{"compound": "orthorhombic Mn3P(001) slab", "space_group": "Cmcm, No. 63", "system": "6.9 Å thick", "method": "DFT (r2SCAN)", "remark": "not the ground state", "work function [eV]": 3.76}
{"compound": "Ir3Co", "space_group": "P-6m2", "system": "(11-20) surface, 6.7 Å film", "method": "hybrid DFT (HSE06)", "remark": "doubtful", "work function [eV]": 4.64}
{"compound": "orthorhombic Y2IrNi(010) slab", "space_group": "Amm2, No. 38", "system": "3.9 Å thick", "method": "hybrid DFT (HSE06)", "work function [eV]": 2.90}
{"compound": "tetragonal LaAuZn2Ge(100) slab", "space_group": "I4mm, No. 107", "system": "8.5 Å thick", "method": "r2SCAN+SOC", "work function [eV]": 3.55}
{"compound": "cubic HoB12(001) slab", "space_group": "Fm-3m, No. 225", "system": "7.4 Å thick", "method": "PBEsol+U", "work function [eV]": 5.27, "lab value": "HoB12 (phase not stated): work function 4.43 eV (compact sample, effective value at 1900 K, thermionic emission)"}
{"compound": "orthorhombic AuAgCu2(110) slab", "space_group": "Pmmm, No. 47", "system": "8.8 Å thick", "method": "DFT (PBEsol)", "work function [eV]": 4.91}
{"compound": "MgRu2Al3", "space_group": "P4/mmm", "system": "(101) surface, 11.7 Å film", "method": "DFT (LDA)", "work function [eV]": 4.12}
{"compound": "tetragonal BaPtSi3(100) slab", "space_group": "I4mm, No. 107", "system": "4.4 Å thick", "method": "hybrid DFT (HSE06)", "work function [eV]": 3.44}